Formula, Space group, Case, Method, Remark, Specific surface energy [J/m^2]
CePa2O7, "R-3m, No. 166", (01-12) slab, DFT-r2SCAN, -, 0.83
YMgAg, "P-62m, No. 189", (20-21) slab, DFT-r2SCAN, -, 1.08
Ti2Ni3Be, "P63/mmc, No. 194", (20-23) slab, DFT-r2SCAN, -, 2.38
Ti2Ga5, "P4/mbm, No. 127", (110) slab, DFT-r2SCAN, -, 1.52
IrSbTe, "P213, No. 198", (201) slab, DFT-r2SCAN, -, 1.30
Hf3SiO, Cmcm, (041) surface, r²SCAN+rVV10, -, 2.33
InGa3(NO2)4(NO3)16, "I-4, No. 82", (101) slab, r²SCAN+rVV10, may be polar, 0.27
Hf3NiC, "Cmcm, No. 63", "(023) slab, NM calculation", DFT-r2SCAN, -, 2.29
HfZn2Al, P4/mmm, (211) surface, DFT-r2SCAN, -, 1.99
Ca2MnF6, "P42/mnm, No. 136", (111) slab, r²SCAN+U, -, 0.63
spinel MgSc2Se4, -, (100) slab, DFT-r2SCAN, -, 0.54
Hf5TaGe4, P4/m, (210) surface, DFT-r2SCAN, -, 2.12